DFT results

crystal	case	method	remark	result
CN-covered Al-terminated Ni$_2$Al$_3$(10$\bar{1}$1)	1.21 nm² cell	RPBE//rev-vdW-DF2	not checked against measurements	coverage-dependent average formation energy per adsorbate, θ = 0.8 nm⁻², relative to CH$_4$, NH$_3$ and H$_2$ in the gas phase 2.34 eV; coverage-dependent average formation energy per adsorbate, θ = 4.1 nm⁻², relative to CH$_4$, NH$_3$ and H$_2$ in the gas phase 2.38 eV; coverage-dependent average formation energy per adsorbate, θ = 5.8 nm⁻², relative to CH$_4$, NH$_3$ and H$_2$ in the gas phase 2.54 eV; coverage-dependent average formation energy per adsorbate, θ = 8.3 nm⁻², relative to CH$_4$, NH$_3$ and H$_2$ in the gas phase 2.87 eV
adlayer of atomic Al on Al/Cu-terminated θ-CuAl2(101)	1.41 nm² cell	r²SCAN+rVV10//rev-vdW-DF2	not checked against measurements; at best metastable in rev-vdW-DF2	integral formation energy per adsorbate at 17.1 nm⁻², Al(s) reference 0.04 eV
OH-covered Al-terminated NiAl(100)	1.0 nm² cell	r²SCAN+rVV10//rev-vdW-DF2	not checked against measurements; the surface itself rearranges	integral formation energy per adsorbate at 13.1 nm⁻², H$_2$O(g)/H$_2$(g) references -1.84 eV; integral formation energy per adsorbate at 17.1 nm⁻², H$_2$O(g)/H$_2$(g) references -1.49 eV
layer of C adatoms on the (100) surface of Ir	1.19 nm² cell	rev-vdW-DF2	the surface itself rearranges; lies above a mixture of thinner and denser layers in rev-vdW-DF2	integral formation energy per adsorbate at 8.4 nm⁻², CH$_4$(g)/H$_2$(g) references 1.37 eV; integral formation energy per adsorbate at 11.8 nm⁻², CH$_4$(g)/H$_2$(g) references 1.74 eV